TiSi3C4 (P3m1), (11-20) surface | r²SCAN | γ_surf: 2.34 J m⁻²
MoOs4B5 (P-6m2), (20-23) surface | r²SCAN | γ_surf: 3.27 J m⁻²
CdIn3SnP5 (C2221), (510) surface | r2SCAN+rVV10 | γ_surf: 0.85 J m⁻²
Tl2Ca2O5 (Cmcm), (130) surface | r²SCAN | γ_surf: 0.79 J m⁻²
HgIn4P4S (R3m), (10-11) surface | r2SCAN+rVV10 | γ_surf: 0.92 J m⁻²
SrCu2Ga (R-3m), (10-17) surface | GGA-PBEsol | γ_surf: 0.98 J m⁻²
SnMoO4 (Pnna), (100) surface | r²SCAN | γ_surf: 0.31 J m⁻²
K5Ge2Se5 (P-1), (111) surface | r2SCAN+rVV10 | γ_surf: 0.32 J m⁻²
Cu12FeAl3S16 (I-43m), (111) surface | r²SCAN | γ_surf: 0.62 J m⁻²
ScZn3 (Pm-3m), (211) surface | r²SCAN | γ_surf: 1.21 J m⁻²
δ-LaB3O6, (10-2) surface | r²SCAN | γ_surf: 1.03 J m⁻²
LiNO3 (R-3c), (10-14) surface | r²SCAN | γ_surf: 0.21 J m⁻²